tetragonal intermetallic Cr2FeCoAl8 [I4/mmm, #139] / GGA-PBEsol (remark: not the ground state) / isotropic aggregate V_S: 4.240 km s⁻¹ / θ_D from elastic constants: 593.7 K
KRbNaInF6 [F-43m] / HSE / computed band-gap energy: 7.7 eV
orthorhombic tantalum niobium carbide Ta2NbC3 [Amm2, #38] / HISS / atomic volume: 11 Å^3/atom
tetragonal zirconium niobium selenide ZrNbSe4 [I-4m2, #119] / PET-OMAD-S (machine-learned potential) (remark: without LO-TO splitting) / maximum zone-center phonon frequency (no LO-TO splitting): 246 cm-1
D019 Fe3Sn [P63/mmc, #194], under +1.8% shear between [11-20] and [0001] / GGA-PBEsol (remark: without LO-TO splitting) / maximum zone-center phonon frequency (no LO-TO splitting): 272 cm-1
Zr4S5Se3 [Cm] / rVV10 / E_f: -1.4 eV per atom
rhombohedral MgCd4S2Se3 [R3m, #160], under uniaxial strain of -3% in the [0001] direction / GGA-PBEsol / atomic volume: 26 Å^3/atom
Bi7SbSe12 [Pm] / rVV10 / G_VRH: 11.72 GPa / E_VRH: 31.24 GPa / maximum zone-centre phonon frequency ω_max of the modelled cell: 187.2 cm-1 / mixing energy relative to Sb2Se3 and Bi2Se3 in the Pnma structure: -0.065 meV atom⁻¹ / ν_H: 0.333